We ran DFT-LDA on ZnRuNa2C6N6 (Fm-3m, No. 225) (remark: doubtful: it includes the strain energy of another functional's geometry) and found that its ΔEf is 0.01 eV per atom. We ran PET-MAD-S 1.6 (machine-learned potential) on beryllium selenide (P42/mnm, No. 136) and found that its ΔEf is -0.88 eV per atom. When Sc3K3Te5Se (Cm, No. 8) is calculated with r²SCAN, the ΔEf is -1.55 eV per atom. We ran HSE on Al7As2Sb5 (R3m) and found that its ΔEf is -0.35 eV per atom. We ran HSE on Ga5N3As2 (R3m, No. 160) and found that its ΔEf is -0.14 eV per atom. When SnAgSc (Amm2, No. 38) is calculated with HSE, the ΔEf is -0.45 eV per atom. When Ti3Te (Pm-3n, No. 223) is calculated with GGA-PBEsol, the ΔEf is -0.42 eV per atom. We ran LAK on ZnBa3N2O (P4/mmm, No. 123) (remark: doubtful: it includes the strain energy of another functional's geometry) and found that its ΔEf is -1.22 eV per atom.